First-principles data

When a defect pair of Hf-site Zr and Hf-site Ti in monoclinic HfO₂ (space group P2₁/c, No. 14) (charge +1, spin 1/2, about C1 symmetry, nucleus: Ti with 7 O at 1.88 to 2.24 Å, part of the defect, 2.06 Å from the atom with the most spin) is calculated with DD-PBE0 on HSE06 geometries, the net spin within the atom's Voronoi cell is -0.035 electrons.